We ran DFT-PBE on Ru$_\text{Rh}^{×}$ in Ru$_{3}$Rh (P$\bar{6}$m2, hexagonal) (ruthenium-rich, 36 atoms/cell) and found that its formation energy is -0.05 eV.

We ran vdW-DF-cx on V$_\text{O}^{×}$ in KO$_{3}$Br (R3m, rhombohedral) (45-atom supercell, referenced to the pure elements) (remark: doubtful: it includes the strain energy of another functional's geometry) and found that its formation energy is 0.81 eV.

We ran MACE-MPA-0 (machine-learned potential) on V$_\text{O}^{×}$ (next to 1 Nb) in perovskite-type RbNbO$_{3}$ (Amm2, orthorhombic) (30-atom supercell, referenced to the pure elements) and found that its formation energy is 4.36 eV.

When a neutral Te interstitial in GeCr2SiTe6 (R3) (30-atom cell, from the pure elements) is calculated with MACE-MPA-0 (machine-learned potential) (remark: doubtful: it includes the strain energy of another functional's geometry), the formation energy is 1.53 eV.

We ran PET-OMat-S (machine-learned potential) on V$_\text{Mo}^{×}$ in NbMoAlC (P$\bar{6}$m2, hexagonal) (32-atom supercell, referenced to the pure elements) and found that its formation energy is 2.38 eV.

When V$_\text{Hf}^{×}$ in ordered Hf$_{0.5}$Zr$_{0.5}$O$_{2}$ (P2$_{1}$/m, monoclinic) (24-atom supercell, referenced to the pure elements) is calculated with DFT-PBE (remark: doubtful: it includes the strain energy of another functional's geometry), the formation energy is 17.20 eV.

We ran PET-MAD-S 1.6 (machine-learned potential) on a neutral Zr-on-Hf antisite in HfZrN2 (P4/mmm) (32-atom cell, from the pure elements) and found that its formation energy is -0.20 eV.

We ran PBE+D3(BJ) on V$_\text{Se}^{×}$ (site 1 of 4) in W$_{3}$MoS$_{4}$Se$_{4}$ (Pm, monoclinic) (24-atom supercell, referenced to the pure elements) and found that its formation energy is 2.93 eV.

We ran MACE-MPA-0 (machine-learned potential) on Cu$_\text{i}^{×}$ in ordered Si$_{0.5}$Ge$_{0.5}$ (Pmma, orthorhombic) (silicon-rich, 32 atoms/cell) and found that its formation energy is 1.35 eV.

We ran DFT (LDA) on V$_\text{Pb}^{×}$ in A15 Nb$_{3}$Pb (lead-rich, 32 atoms/cell) (remark: doubtful: it includes the strain energy of another functional's geometry) and found that its formation energy is 4.11 eV.

When V$_\text{C}^{×}$ in CSi$_{3}$ (P$\bar{4}$m2, tetragonal) (silicon-rich, 32 atoms/cell) is calculated with PBE+D3 (remark: doubtful: it includes the strain energy of another functional's geometry), the formation energy is 2.23 eV.

When V$_\text{Ti}^{×}$ in ordered Ti$_{0.5}$Zr$_{0.5}$N (R$\bar{3}$m, rhombohedral) (28-atom supercell, referenced to the pure elements) is calculated with DFT-PBE, the formation energy is 2.88 eV.